Simulation summary

slab model of the orthorhombic Pca21 HfO2 (001) surface (free-standing, 6 cation layers), polar axis c, 1×2 cell, with 2 × (OH⁻ added on the positive face and H⁺ added on the negative face), doped with 1 Ta for Hf and 1 N for O per 52 Å² cell, dopants in the outermost cation layer at the polarization's negative face by r2SCAN on r2SCAN+rVV10 geometries (remark: the same calculation in r2SCAN+rVV10 missed its lab check; includes a lasting rearrangement of the host) -> segregation energy from the film's middle (negative if favorable) -1.236 eV per Ta